WSi2 (I4/mmm), free-standing 0.68 nm thick (110) film, 3 atomic layers, with 5.6 O atoms/nm² adsorbed in an ordered layer on the top face by r2SCAN meta-GGA (remark: this method missed its lab check on elements' work functions) -> work function (mean of the top and bottom faces) 4.61 eV
amorphous In-Ga-Zn-O (In:Ga:Zn = 1:3:6), O atom (bonded to 1 In, 1 Ga and 2 Zn at 2.01 to 2.21 Å), undefected host, quenched structure no. 4 by HSE06 on r2SCAN geometries (remark: such values missed their lab check; a learned potential made the glass) -> quadrupole coupling C_Q of ¹⁷O -2.37 MHz
substitutional N on the O site in amorphous In-Zn-O (In:Zn = 1:1), O site, first coordination shell in the undefected structure: 3 In at 2.08, 2.12, 2.15 Å by HSE06 hybrid DFT (remark: a learned potential made the glass; not checked against measurements, and a related check on crystals missed; the RPA puts such levels lower in energy; one site in one model; may include the glass's own relaxation; includes a lasting rearrangement of the glass) -> transition level below conduction band (+1/-1) 0.88 eV
bare α-Al2O3(0001), reaction AlMe3 → AlMe2* + Me* (dissociative adsorption), simulation cell of area 1.37 nm² by HSE06-D3(BJ)//r2SCAN+rVV10 (remark: not checked against measurements; the path is probably at a poor site) -> reaction energy (from the separated reactants to the product) -2.97 eV
a-Ta$_2$O$_5$ with an OH site density of 4.7 sites/nm², reaction [C6H6N]* + MoCl5 → Cl* + [C6H6N]MoCl4* at a full inhibitor layer of aniline (bound by aniline + OH* → C6H6N* + H2O; 3.9 per nm²), 1.27 nm² periodic slab, gas held at 10 Pa by transition-state theory on HSE06-D3(BJ)//r2SCAN+rVV10 (remark: not checked against measurements; from a constrained structure, not a true saddle; in the adsorbed product the ligand only bridges to the surface; its electronic state is in doubt; one patch of a glass that a learned potential made; the adsorbed precursor is ionized, so this holds only at about one per cell; the product can fall back, so it assumes a further step that takes 1 s; the slab has a lower form; the top may be a constrained point on the way into the layer; with estimated vibrations) -> log10 of the net rate per site in s⁻¹, ignoring competing reactions (250 °C) -5.5, log10 of the net rate per site in s⁻¹, ignoring competing reactions (400 °C) -7.2, log10 of the net rate per site in s⁻¹, ignoring competing reactions (550 °C) -8.3
perovskite modification of KNbO$_3$, (001) film at +2% biaxial strain, space group Amm2, pseudocubic axes a ≤ b, single domain at 0 K and fixed strain by DFT-LDA (remark: the same calculation in r2SCAN+rVV10 missed its lab check; the cell is polar, so this may be a frozen ferroelectric's response) -> permittivity between fields of ±1 MV/cm (normal to the film) 74.7, polarization induced by 1 MV/cm (normal to the film) 6.53 μC/cm², energy density stored at 1 MV/cm (normal to the film) 3.17 J/cm³
amorphous InGaZnO$_4$ generated with a cooling rate of 3 K/ps, H atom (neighbours Ga at 1.71 Å (which has 4 O), Zn at 1.82 Å (4 O), Zn at 1.89 Å (4 O); nearest O at 2.52 and 2.56 Å) at an O vacancy holding one H (charge +1; as H on metal; the missing O was bonded to 1 In, 1 Ga and 2 Zn; nearest metals Zn at 1.7 Å, Zn at 1.8 Å, Ga at 2.1 Å, In at 3.0 Å and Zn at 3.2 Å) by r2SCAN meta-GGA (remark: such values missed their lab check, which had only other elements; a learned potential made the glass; includes a lasting rearrangement of the glass) -> quadrupole coupling C_Q of ²H 0.055 MHz, field-gradient asymmetry η 0.65
the gas-phase reaction [Zn(SMe)2]2 → 2 Zn(SMe)2 by a collision-limit estimate on CCSD(T)//PBE0-D3(BJ) (remark: not checked against measurements) -> log10 of an upper bound on the high-pressure rate constant in s⁻¹ (200 °C) 4.1, log10 of an upper bound on the high-pressure rate constant in s⁻¹ (300 °C) 6.8, log10 of an upper bound on the high-pressure rate constant in s⁻¹ (400 °C) 8.6
electron-induced dipolar dissociation (DD) of an isolated Al(OSiH$_3$) molecule into Al⁺ and [SiH$_3$O]⁻ by ωB97M-V//ωB97X-D3(BJ) (remark: not checked against measurements) -> thermochemical threshold energy at 0 K 8.46 eV
reaction cyclo[C(CH2CH3)CH2CH2CHCH]* → EtCpH* + H* on Ru/Si-terminated CsCl-type RuSi(110), EtCpH: 1-ethylcyclopentadiene by r2SCAN+rVV10//rev-vdW-DF2 (remark: the same calculation in rev-vdW-DF2 missed its lab check) -> activation barrier from the adsorbed reactant 0.77 eV
amorphous ZrO2 on amorphous Al2O3, Zr atom (bonded to 8 O at 2.06 to 2.57 Å; 2.3 Å into the amorphous ZrO2 from the interface) in a stack by PBEsol ΔSCF on HSE06 geometries (remark: atoms' shifts narrowly missed their lab check; one small model of the interface) -> core-level Zr 3d binding-energy shift (relative to the mean line inside the amorphous ZrO2) 0.34 eV, initial-state part of the Zr 3d shift (relative to the mean line inside the amorphous ZrO2) 0.36 eV, final-state (screening) part of the Zr 3d shift (relative to the mean line inside the amorphous ZrO2) -0.02 eV
amorphous In-Ga-Zn-O (In:Ga:Zn = 1:1:2), O atom (of those within 4 Å) whose 1s level changes most at interstitial H (charge -1) by LAK on r2SCAN geometries (remark: such values missed their lab check; a learned potential made the glass; some sites include a lasting rearrangement of the glass; most sites probably have a lower form) -> size of the quadrupole coupling C_Q of ¹⁷O (mean over 21 sites) 2.82 MHz, size of the quadrupole coupling C_Q of ¹⁷O (lowest of 21 sites) 1.09 MHz, size of the quadrupole coupling C_Q of ¹⁷O (highest of 21 sites) 4.57 MHz, scatter (1σ) of the size of the quadrupole coupling C_Q of ¹⁷O (over 21 sites) 0.86 MHz, size of the quadrupole coupling C_Q of ¹⁷O (mean over the 5 sites where it's bonded to 2 In and 2 Zn) 2.44 MHz, size of the quadrupole coupling C_Q of ¹⁷O (mean over the 4 sites where it's bonded to 1 In, 1 Ga and 2 Zn) 2.83 MHz
CH$_3$CH$_2$CH$_2$CH$_3$(ads) on TiSi(210) (Si-term., b < c < a) by RPBE//rev-vdW-DF2 (remark: the same calculation in rev-vdW-DF2 missed its lab check) -> adsorption energy (negative if bound) 0.24 eV, formation energy (against CH4(g) and H2(g)) 2.62 eV
SiGe (F-43m) with In on 3.12% of the Si sites (7.3×10²⁰ cm⁻³), ordered alloy, periodic array of neutral dopants, at the undoped r2SCAN lattice, no spin-orbit coupling by TASK on r2SCAN geometries (remark: not checked against measurements) -> number of free holes per dopant 1
rocksalt MgO/BeO (111) superlattice, 2 and 1 cation planes in turn, stress-free, space group Pc, pseudocubic axes a ≤ b ≤ c, single domain at 0 K and fixed strain by DFT-LDA (remark: not checked against measurements; the rock-salt cell is probably only metastable; the rock-salt cell is far from its ideal form; functionals give different space groups; r2SCAN+rVV10 misses the rise in permittivity seen in real (Be,Mg)O films) -> lowest principal static permittivity 8.49, middle principal static permittivity 9.25, highest principal static permittivity 9.84
bare C54-phase TiSi$_2$(001), Ta atom (bonded to 5 Cl, and to 2 Si and 2 Ti of the surface) of intact adsorbed TaCl5, θ = 0.64 nm⁻² by r2SCAN+rVV10 (remark: the thin slab distorts; the surface is metastable, as it has a lower form; at best metastable, as a reacted form is lower) -> shortest bond length Ta-Cl 2.40 Å, longest bond length Ta-Cl 2.66 Å, bond length Ta-Si (to the surface) 2.55 Å, bond length Ta-Ti (to the surface) 3.13 Å, height above the adsorbate-free surface's top heavy atom 2.1 Å